Computed values

a free-standing (-111) film of 5 cation layers cut from monoclinic (P21/c) HfO2, with 5 H2O taken up on each face per 44 Å² cell | r²SCAN+rVV10 (remark: not checked against measurements) | in-plane surface stress τ in the direction of the 6.69 Å cell vector (positive in tension): 0.91 N/m | surface stress ⊥ 6.69 Å cell edge (+ tensile, − compressive): 1.56 N/m | absolute off-diagonal component of the surface stress tensor, with one axis along the 6.69 Å cell edge: 0.27 N/m